hafnium tantalum silicide HfTa3Si2 (space group Fmm2), (110) surface plane, d_slab = 6.6 Å by DFT-PBEsol → average DOS within approximately ±0.2 eV of the Fermi level 0.918 states/eV per atom
ZnSn2Bi (space group R3m) by PET-MAD-S 1.6 (machine-learned potential) → Hill shear modulus 13.97 GPa, isotropic Young's modulus in the Voigt–Reuss–Hill (VRH) scheme 38.34 GPa, elastic stiffness c11 62.48 GPa, elastic stiffness c12 43.82 GPa, elastic stiffness c13 40.61 GPa, elastic stiffness c33 76.89 GPa
intermetallic CoPtZn2(110) slab (space group Fm-3m), d_slab = 8.3 Å by DFT-PBEsol → magnetization M 0.28 μB/atom
Mg3Y2Au4 (space group P-3m1), (10-10) surface, 4.1 Å film by DFT-PBEsol → surface energy σ 1.16 J/m2
copper silver oxide CuAg2O (space group C2/m) by DFT-PBEsol → average DOS within approximately ±0.4 eV of the Fermi level 0.302 states/eV per atom, Hill shear modulus 34.11 GPa, isotropic Young's modulus in the Voigt–Reuss–Hill (VRH) scheme 93.95 GPa, highest Γ-point phonon frequency of the simulation cell 425.3 cm^-1, energy relative to the composition-weighted average of Ag3O and Cu3O in their P-31m forms 8.065 meV/atom, Poisson's ratio (Hill) 0.377
Ag2CdSiS2Se2 (space group Fmm2) by PET-OMAD-S (machine-learned potential) → lowest optical-branch frequency at the BZ center (negative for an imaginary mode) 28.99 cm^-1
intermetallic ZrAu2Al2(100) slab (space group P4/nmm), d_slab = 6.1 Å by DFT-PBEsol → surface energy σ 1.53 J/m2
calcium titanium oxide Ca2TiO4 (space group Fddd), neutral Ti vacancy (V(Ti)), 28 atoms per supercell by DFT (LDA) (remark: doubtful: the run may have ended in a false, metastable or unconverged electronic or spin state) → total spin moment per cell 4 μB, maximum site-projected spin moment 0.989 μB
intermetallic NbPt2Al5 (space group Fmmm) by hybrid DFT (HSE06) → volume 15.3 Å³/atom
iron silicide Fe11Si5 (space group Pm-3m), substitutional Co on the Fe site (Co(Fe)) (next to 3 Fe and 5 Si), sublattice concentration 1/22 by DFT-PBEsol → substitution energy -0.14 eV
SrScAs (space group P4/nmm), (100) surface, 10.6 Å film by r2SCAN+D3(BJ)-ATM → average DOS within approximately ±0.2 eV of the Fermi level 0.710 states/eV per atom
Rb2VCl5Br (space group I4mm), Ta substituting for V, 1 in 4 by DFT (r2SCAN) → unit cell dimension a 7.133 angstrom, c-axis length 10.19 angstrom, average bond length at the dopant site (6 nearest neighbors) 2.387 angstrom, volume change per atom 2.342 %
hexagonal La2O3 (space group P-3m1), substitutional Ti on the La site (Ti(La)), sublattice concentration 1/18 by PBEsol+U (remark: doubtful: the run may have ended in a false, metastable or unconverged electronic or spin state) → maximum site-projected spin moment 0.715 μB
potassium zinc oxide K2Zn3O4 (space group C2/c), substitutional F on the O site (F(O)) (site 1 of 2), sublattice concentration 1/16 by SevenNet-0+D3(BJ) (machine-learned potential) → substitution energy -0.58 eV
rhombohedral InSe, two-dimensional (2D) nanosheet, 3 layers thick by rVV10 → ionization energy 5.59 eV
nickel gold tin antimonide NiAuSnSb (space group P3m1), (11-20) surface plane, d_slab = 6.2 Å by hybrid DFT (HSE06) → average DOS within approximately ±0.2 eV of the Fermi level 0.482 states/eV per atom
Ga8P2As4BiSb (space group I-42m) by hybrid DFT (HSE06) (remark: doubtful: it includes the strain energy of another functional's geometry) → energy relative to the composition-weighted average of Ga4PAs2Sb and Ga4PAs2Bi in their P-4m2 forms 0.608 meV/atom
Ti6RuAlC4 (space group P-6m2) by hybrid DFT (HSE06) → average DOS within approximately ±0.4 eV of the Fermi level 0.289 states/eV per atom
ordered AlAs0.25Sb0.75 (space group I-42m), neutral Sb vacancy (V(Sb)) (site 2 of 3), 32-atom cell, μi = μi(pure element) by DFT (r2SCAN) → ΔEf 3.91 eV
magnesium cadmium nitride Mg2CdN2 (space group I4/mmm), (110) surface plane, d_slab = 4.4 Å by DFT (LDA) (remark: doubtful: it includes the strain energy of another functional's geometry) → surface energy σ 0.94 J/m2
ordered W0.5Mo0.5S0.5Se1.5 (space group P21/m), two-dimensional (2D) nanosheet, 4 layers thick by HSE06+D3 → calculated band-gap energy 1.61 eV
intermetallic NbPt(100) slab (space group Pmma), d_slab = 11.5 Å by DFT-PBEsol → work function Φ 4.78 eV
CdI2-type NiO2 by DFT (LDA) → calculated widest band gap in the vicinity of the Fermi level 0.734 eV, calculated energy gap between occupied and unoccupied states 0.734 eV
lithium copper aluminum selenide LiCuAl2Se4 (space group I-4), neutral Al-on-Cu antisite (Al(Cu)), 64-atom cell, μi = μi(pure element) by r2SCAN+D3(BJ) (remark: doubtful: it includes the strain energy of another functional's geometry) → ΔEf 2.37 eV
intermetallic Hf2Au3Cu(110) slab (space group P4mm), d_slab = 9.8 Å by r2SCAN+rVV10 → work function Φ 4.54 eV
Bi2CSc4 (space group I4/mmm) by DFT (r2SCAN) → volume 21.9 Å³/atom
hafnium zirconium nitride HfZr2N (space group R-3m), (11-20) surface plane, d_slab = 6.4 Å by hybrid DFT (HSE06) (remark: doubtful: it includes the strain energy of another functional's geometry) → surface energy σ 2.03 J/m2
zirconium titanium nitride ZrTi2N (space group Cmmm), substitutional Sn on the Ti site (Sn(Ti)), sublattice concentration 1/18 by DFT (r2SCAN) → unit cell dimension a 4.668 angstrom, length of lattice vector b 8.535 angstrom, c-axis length 3.070 angstrom, average bond length at the dopant site (2 nearest neighbors) 2.435 angstrom, volume change per atom 0.980 %
ordered Zn1.5Cd0.5GaNO2 (space group P1) by rMS-RPBEl (remark: doubtful: it includes the strain energy of another functional's geometry) → energy relative to the composition-weighted average of Zn2GaNO2 and Cd2GaNO2 in their Cmc21 forms 8.828 meV/atom
GeSb2Te4 (space group R3m) by vdW-DF-cx → calculated widest band gap in the vicinity of the Fermi level 0.306 eV, calculated energy gap between occupied and unoccupied states 0.306 eV
Cu2S2SiTe2Zn (space group Fmm2), substitutional I on the Te site (I(Te)), sublattice concentration 1/8 by DFT (LDA) (remark: doubtful: it includes the strain energy of another functional's geometry) → substitution energy 0.53 eV
calcium vanadium nitride Ca3VN3 (space group Cmcm) by PBEsol+DMFT → maximum long-time d-shell magnetic moment in the paramagnetic phase 0.000 μB, maximum instantaneous local moment of a d shell 1.516 μB